First-principles data

## uncovered (110) surface of SnO<sub>2</sub> with the rutile structure, ordered monolayer of the carboxylic acid C7H6O2 (R-COOH → RCOO* + H*, R = phenyl, H* on a surface anion)
r2SCAN+rVV10 on rev-vdW-DF2 geometries results
remark: not checked against measurements; sensitive to the slab's thickness; a small difference, which magnifies errors
differential reaction energy per molecule from 2.33 to 3.11 molecules/nm² (negative = favorable): -2.3 eV
differential reaction energy per molecule from 3.11 to 4.66 molecules/nm² (negative = favorable): -1.9 eV

## adsorbate-free Pt(111) surface, ordered monolayer of the phosphonic acid C12H27O3P (R-PO(OH)2 → RPO3H* + ½ H2, R = dodecyl)
rev-vdW-DF2 results
remark: not checked against measurements; a small difference, which magnifies errors; at one density or more, includes a rearrangement of the surface
differential reaction energy per molecule from 4.28 to 5.00 molecules/nm² (negative = favorable): -1.7 eV

## adsorbate-free Au(111) surface, ordered monolayer of the alkyne C14H26 (R-C≡CH → RCC* + ½ H2, R = dodecyl)
r2SCAN+rVV10 on rev-vdW-DF2 geometries results
remark: not checked against measurements; without the herringbone reconstruction; a small difference, which magnifies errors
differential reaction energy per molecule from 3.92 to 4.58 molecules/nm² (negative = favorable): -0.7 eV
differential reaction energy per molecule from 4.58 to 5.49 molecules/nm² (negative = favorable): -0.9 eV

## bare wurtzite ZnO(10-10), ordered monolayer of the phosphonic acid C11H25O3P (R-PO(OH)2 → RPO3H* + H*, R = undecyl, H* on a surface anion)
rev-vdW-DF2 results
remark: not checked against measurements; a small difference, which magnifies errors; at one density or more, a proton has passed between the heads, so the equation gives their average form
differential reaction energy per molecule from 2.98 to 3.98 molecules/nm² (negative = favorable): -2.9 eV

## bare rutile TiO2(110), ordered monolayer of the phosphonic acid C12H24F3O3P (R-PO(OH)2 → RPO3H* + H*, R = 12,12,12-trifluorododecyl, H* on a surface anion)
r2SCAN+rVV10 on rev-vdW-DF2 geometries results
remark: not checked against measurements; sensitive to the slab's thickness; a small difference, which magnifies errors; at one density or more, protons moved, so the layer isn't quite the equation's product
differential reaction energy per molecule from 2.61 to 3.49 molecules/nm² (negative = favorable): -2.8 eV

## adsorbate-free Ni(111) surface, ordered monolayer of the phosphonic acid C8H19O3P (R-PO(OH)2 → RPO3H* + ½ H2, R = octyl)
BEEF-vdW on rev-vdW-DF2 geometries results
remark: not checked against measurements; a small difference, which magnifies errors
differential reaction energy per molecule from 3.21 to 3.85 molecules/nm² (negative = favorable): -0.6 eV
differential reaction energy per molecule from 3.85 to 4.81 molecules/nm² (negative = favorable): -2.4 eV

## bare Ta(110), ordered monolayer of the carboxylic acid C5H10O2 (R-COOH → RCOO* + ½ H2, R = butyl)
BEEF-vdW on rev-vdW-DF2 geometries results
remark: not checked against measurements; a small difference, which magnifies errors; at one density or more, a carboxylate has bent over, and binds through its carbon too
differential reaction energy per molecule from 3.72 to 4.35 molecules/nm² (negative = favorable): -1.9 eV
differential reaction energy per molecule from 4.35 to 5.21 molecules/nm² (negative = favorable): -2.2 eV

## bare tetragonal SrTiO3(001), TiO2-ended, ordered monolayer of the thiol C12H26S (R-SH → RS* + H*, R = dodecyl, H* on a surface anion)
optB88-vdW on rev-vdW-DF2 geometries results
remark: not checked against measurements; a small difference, which magnifies errors; at one density or more, protons moved, so the layer isn't quite the equation's product
differential reaction energy per molecule from 3.30 to 4.95 molecules/nm² (negative = favorable): -2.6 eV

## adsorbate-free Cu(110) surface, ordered monolayer of the carboxylic acid C11H5F17O2 (R-COOH → RCOO* + ½ H2, R = 1H,1H,2H,2H-perfluorodecyl)
rev-vdW-DF2 results
remark: not checked against measurements; a thicker slab binds a little more weakly; a small difference, which magnifies errors
differential reaction energy per molecule from 2.79 to 3.19 molecules/nm² (negative = favorable): -1.4 eV
differential reaction energy per molecule from 3.19 to 3.72 molecules/nm² (negative = favorable): -1.7 eV

## bare W(110), ordered monolayer of the carboxylic acid C12H25NO2 (R-COOH → RCOO* + ½ H2, R = 11-aminoundecyl)
BEEF-vdW on rev-vdW-DF2 geometries results
remark: not checked against measurements; a small difference, which magnifies errors; at one density or more, a carboxylate has bent over, and binds through its carbon too
differential reaction energy per molecule from 3.54 to 4.04 molecules/nm² (negative = favorable): -3.2 eV
differential reaction energy per molecule from 4.04 to 4.72 molecules/nm² (negative = favorable): -1.4 eV

## unfunctionalized TiN(100), ordered monolayer of the phosphonic acid C11H25O4P (R-PO(OH)2 → RPO3H* + ½ H2, R = 11-hydroxyundecyl)
rev-vdW-DF2 results
remark: not checked against measurements; a small difference, which magnifies errors
differential reaction energy per molecule from 3.20 to 3.74 molecules/nm² (negative = favorable): -4.6 eV
differential reaction energy per molecule from 3.74 to 4.48 molecules/nm² (negative = favorable): -4.2 eV

## adsorbate-free Al(111) surface, ordered monolayer of the phosphonic acid C8H19O3P (R-PO(OH)2 → RPO3* + H2, R = octyl)
BEEF-vdW on rev-vdW-DF2 geometries results
remark: not checked against measurements; a thicker slab binds a little more weakly; a small difference, which magnifies errors; at one density or more, the molecules pull a cation off the surface, and may etch it
differential reaction energy per molecule from 4.15 to 4.84 molecules/nm² (negative = favorable): -8.0 eV

## pristine (1-102) face of the α polymorph of Al<sub>2</sub>O<sub>3</sub>, ordered monolayer of the phosphonic acid C18H39O3P (R-PO(OH)2 → RPO3H* + H*, R = octadecyl, H* on a surface anion)
optB88-vdW on rev-vdW-DF2 geometries results
remark: not checked against measurements; a small difference, which magnifies errors; at one density or more, protons moved, so the layer isn't quite the equation's product
differential reaction energy per molecule from 2.74 to 4.11 molecules/nm² (negative = favorable): -6.6 eV

## bare AlN(10-10), ordered monolayer of the amine C4H11N (R-NH2 → RNH2*, R = butyl)
BEEF-vdW on rev-vdW-DF2 geometries results
remark: not checked against measurements; a small difference, which magnifies errors; at one density or more, protons moved, so the layer isn't quite the equation's product
differential reaction energy per molecule from 2.59 to 3.24 molecules/nm² (negative = favorable): -2.4 eV
differential reaction energy per molecule from 3.24 to 4.32 molecules/nm² (negative = favorable): -2.3 eV

## clean monoclinic ZrO<sub>2</sub>(-111), ordered monolayer of the phosphonic acid C7H9O3P (R-PO(OH)2 → RPO3H* + H*, R = benzyl, H* on a surface anion)
optB88-vdW on rev-vdW-DF2 geometries results
remark: not checked against measurements; a small difference, which magnifies errors; at one density or more, a proton has passed between the heads, so the equation gives their average form; at one density or more, protons moved, so the layer isn't quite the equation's product
differential reaction energy per molecule from 2.25 to 4.51 molecules/nm² (negative = favorable): -2.1 eV

## bare RuO2(110), ordered monolayer of the thiol C8H18S (R-SH → RS* + H*, R = octyl, H* on a surface anion)
r2SCAN+rVV10 on rev-vdW-DF2 geometries results
remark: not checked against measurements; r2SCAN+rVV10's magnetism here may be an artefact; a small difference, which magnifies errors; at one density or more, a packing that reacted further is lower, so the layer may not last; at one density or more, without spin, though the layer may be magnetic
differential reaction energy per molecule from 3.40 to 5.10 molecules/nm² (negative = favorable): -2.0 eV

## bare hexagonal La2O3(0001), ordered monolayer of the phosphonic acid C6H7O3P (R-PO(OH)2 → RPO3H* + H*, R = phenyl, H* on a surface anion)
r2SCAN+rVV10 on rev-vdW-DF2 geometries results
remark: not checked against measurements; a small difference, which magnifies errors; at one density or more, protons moved, so the layer isn't quite the equation's product; at one density or more, includes a rearrangement of the surface
differential reaction energy per molecule from 2.99 to 3.74 molecules/nm² (negative = favorable): -3.9 eV
differential reaction energy per molecule from 3.74 to 4.99 molecules/nm² (negative = favorable): -0.2 eV